Simulation summary

Zr$_3$HfN$_2$ in R$\bar{3}$m by r2SCAN+rVV10 → formation energy -1.3 eV per atom
HoTiGe in P4/nmm, no spin by DFT (r2SCAN) → density 7.66 g/cm³, states at Fermi level 0.79 per eV per atom